We ran PBE+D3(BJ) on ordered ZnSe<sub>0.5</sub>S<sub>0.5</sub> [P-4m2, No. 115] (ε<sub>biax</sub> = +1% in the (001) plane) (remark: without LO-TO splitting) and found that its top optical phonon is 287 cm-1.
We ran r2SCAN meta-GGA on hexagonal NiTe and found that its density of states at the Fermi level is 0.568 states/eV per atom and its mean Fermi velocity is 5.044 10⁵ m/s.